Simulation summary

SiMe3Cl adsorbed on amorphous SiO2 with 4.1 OH per nm² (coverage 0.69 per nm², intact) was studied in HSE06-D3//r2SCAN+rVV10 (remark: the same calculation in r2SCAN+rVV10 missed its lab check; one small patch, and a learned potential made the glass; the surface is metastable, as it has a lower form), where its binding energy to the surface (negative if bound) equals -0.99 eV.
Within HSE06-D3//r2SCAN+rVV10, atomic H adsorbed on Si(111), with one OH on each top Si atom (coverage 0.87 per nm²) (remark: not checked against measurements; an idealized termination; a bond of the surface opens) is found to have a binding energy to the surface (negative if bound) of -1.06 eV and an adsorption energy relative to ½ H2 of 1.21 eV.
1,3-dimethylimidazol-2-ylidene adsorbed on hydroxylated monoclinic HfO2(-111), with 2.3 terminal OH and 2.3 bridging OH per nm² (coverage 0.76 per nm², intact) was studied in HSE06-D3//r2SCAN+rVV10 (remark: not checked against measurements), where its binding energy to the surface (negative if bound) equals -1.86 eV.
Within RPBE-D3//r2SCAN+rVV10, the MoOCl4/α-Al2O3(0001) adsorption system, bare surface (coverage 0.73 per nm², intact) (remark: not checked against measurements; partly dissociated, with a bond stretched by over 18%; a bond of the surface opens) is found to have a binding energy to the surface (negative if bound) of -2.88 eV.